Calculated properties

1. Th(C<sub>2</sub>O<sub>4</sub>)<sub>2</sub>·4H<sub>2</sub>O (space group #15): r²SCAN+rVV10 mean net atomic charge of Th from Bader analysis 2.97 e, mean net atomic charge of H from Bader analysis 0.64 e, mean net atomic charge of C from Bader analysis 1.75 e, mean net atomic charge of O from Bader analysis -1.26 e
2. Li2CdPb (space group F-43m): r2SCAN meta-GGA mean net atomic charge of Li from Bader analysis 0.87 e, mean net atomic charge of Cd from Bader analysis -0.45 e, mean net atomic charge of Pb from Bader analysis -1.29 e
3. Ce2Co15Ga2 (space group R-3m): r2SCAN meta-GGA mean net atomic charge of Ce from Bader analysis 1.41 e, mean net atomic charge of Co from Bader analysis -0.21 e, mean net atomic charge of Ga from Bader analysis 0.14 e
4. AuGe<sub>3</sub>Pt<sub>4</sub>Sr<sub>2</sub> (space group #115): r2SCAN meta-GGA mean net atomic charge of Sr from Bader analysis 1.46 e, mean net atomic charge of Pt from Bader analysis -0.90 e, mean net atomic charge of Au from Bader analysis -0.40 e, mean net atomic charge of Ge from Bader analysis 0.36 e